MgTiCuIn (P4mm), (110) surface, 8.5 Å film / BEEF-vdW / work function 4.18 eV